Simulation summary

decomposition step of surface-bound cyclic CH₂CH₂CH₂CH₂CH to cyclic CH₂CH₂CH₂CHCH plus adsorbed H on W(110) by harmonic transition-state theory on RPBE//rev-vdW-DF2 → log10(k_f/s⁻¹) at 200 °C 11.4, log10(k_f/s⁻¹) at 300 °C 11.7, log10(k_f/s⁻¹) at 400 °C 12.0, log10 of the site-normalized backward rate constant in s⁻¹ at unit coverages, 300 °C 4.8
Al7BN8 (Cm), Y on Al's site, an ordered alloy, on the 4b site with 4 N neighbours at a mean 1.90 Å by hybrid DFT (HSE06) (remark: a further charge may be stable) → maximum stable charge state, q_max 3 e